With DD-RSH-CAM, we obtain for interstitial Au in MgZn7Se8 (F-43m) (an ordered alloy) (remark: a lower state may be missing; this method missed its lab check) a highest thermodynamically stable charge state of 1 e and a lowest stable charge state of -1 e.